DFT results

With r2SCAN, we obtain for hexagonal PuAl3 [P63/mmc] a root-mean-square Fermi velocity of 1.33 10⁵ m/s, a plasma frequency along a of 1.27 eV, a plasma frequency along b of 1.27 eV and a plasma frequency along c of 1.54 eV.